BaNi3 [R-3m], -2% uniaxial strain along [0001] by HSE06 (remark: without LO-TO splitting) => highest-frequency Γ mode without LO–TO splitting 158 cm-1
rhombohedral Al4InN2P3 [R3m], biaxially strained by +3% in the (10-10) plane, cell otherwise fixed by PBEsol (remark: without LO-TO splitting) => highest-frequency Γ mode without LO–TO splitting 651 cm-1
tetragonal Hf2Mg2SrO7 [I4/mmm] by MACE-MPA-0 (machine-learned potential) (remark: without LO-TO splitting) => highest-frequency Γ mode without LO–TO splitting 791 cm-1
2H-AlAuO2 by SG4 (remark: without LO-TO splitting) => highest-frequency Γ mode without LO–TO splitting 773 cm-1
Y2W2S9 [P-1] by PBEsol (remark: without LO-TO splitting) => highest-frequency Γ mode without LO–TO splitting 474 cm-1
rhombohedral HYSe2 [R3m] by PET-OMat-S (machine-learned potential) (remark: without LO-TO splitting) => highest-frequency Γ mode without LO–TO splitting 1010 cm-1
LiZn2AlO4 [I-42m] by PET-MAD-S 1.6 (machine-learned potential) (remark: without LO-TO splitting) => highest-frequency Γ mode without LO–TO splitting 703 cm-1
damiaoite (In2Pt), under +4.5% shear between [110] and [001] by N12 (remark: without LO-TO splitting) => highest-frequency Γ mode without LO–TO splitting 141 cm-1
Be3HgS3Se [P3m1] by SevenNet-0+D3(BJ) (machine-learned potential) (remark: without LO-TO splitting) => highest-frequency Γ mode without LO–TO splitting 647 cm-1
orthorhombic GaTiSi [Cmcm], uniaxial ε_[010] = +1.6%, ε_⊥ = 0 by CHGNet 0.3.0 (machine-learned potential) (remark: without LO-TO splitting) => highest-frequency Γ mode without LO–TO splitting 354 cm-1
NiCo2Si2 [P3m1] by HSE03 (remark: without LO-TO splitting) => highest-frequency Γ mode without LO–TO splitting 479 cm-1
Ca4Pt [P2/m] by PBEsol (remark: without LO-TO splitting) => highest-frequency Γ mode without LO–TO splitting 212 cm-1